| Formula | System | Method | Remark | Isotropic hyperfine constant a$_{iso}$ of mercury-199 [MHz] | Anisotropic ¹⁹⁹Hg hyperfine constant b (A∥ = a + 2b) [MHz] |
|---|---|---|---|---|---|
| cubic diamond (carbon) | Hg substitutional, charge 0, spin 1, about C2v symmetry, nucleus: Hg with 4 C at 1.91 to 1.96 Å, part of the defect, 1.96 Å from the atom with the most spin | r2SCAN on HSE06 geometries | the isotropic part lacks core polarization | -982 | -160 |